Calculated properties

When Nb substituting for Zr in Sc3ZrSn2 (P-4m2) (1 in 4) is calculated with PET-OMat-S (machine-learned potential), the energy of substitution is 0.41 eV.
We ran MACE-MPA-0 (machine-learned potential) on Sb incorporated on the Bi sublattice (SbBi) in rhombohedral double perovskite Ba₂BiTaO₆ (1 in every 4 substituted) and found that its energy of substitution is 0.09 eV.
When Sc incorporated on the Zn sublattice (ScZn) in ilmenite ZnSnO₃ (1 in every 8 substituted) is calculated with MACE-MPA-0 (machine-learned potential), the energy of substitution is -4.92 eV.
When Ge incorporated on the P sublattice (GeP) (site 1 of 5) in triclinic ordered Ta₀.₃₇₅Nb₀.₆₂₅P (P1) (1 in every 16 substituted) is calculated with DFT-PBEsol, the energy of substitution is 1.86 eV.
When Sb incorporated on the Sn sublattice (SbSn) in orthorhombic AgBiSnS₄ (Imma) (1 in every 4 substituted) is calculated with PBEsol+D3(BJ) (remark: doubtful: it includes the strain energy of another functional's geometry), the energy of substitution is 0.97 eV.
When Se substituting for N (site 2 of 3) in alpha-P3N5 (C2/c) (1 in 20) is calculated with DFT-HSE06, the energy of substitution is 5.24 eV.
We ran r2SCAN+SOC on As substituting for Si in SrRhGeSi2 (I4mm) (1 in 10) (remark: doubtful: it includes the strain energy of another functional's geometry) and found that its energy of substitution is -0.28 eV.
We ran DFT-r2SCAN on Ag incorporated on the Mg sublattice (AgMg) in tetragonal MgSc₂Au (P4/mmm) (1 in every 8 substituted) and found that its energy of substitution is -0.38 eV.
When Cu incorporated on the Pd sublattice (CuPd) in antiperovskite Co₃PdN (1 in every 8 substituted) is calculated with DFT-HSE06 (remark: doubtful: the cell isn't fully relaxed), the energy of substitution is 0.64 eV.
When Sn incorporated on the Ga sublattice (SnGa) in trigonal Nb₁₀Ga₆C (P3̄1m) (1 in every 12 substituted) is calculated with PET-OMAD-S (machine-learned potential), the energy of substitution is 0.58 eV.
We ran optB88-vdW on Ge incorporated on the Ga sublattice (GeGa) in orthorhombic Ir₂Ni₅Ga (Fmmm) (1 in every 4 substituted) (remark: doubtful: it includes the strain energy of another functional's geometry) and found that its energy of substitution is 0.60 eV.
We ran DFT-HSE06 on Pb substituting for Mg in MgTi3C (Pm-3m) (1 in 7) and found that its energy of substitution is -1.07 eV.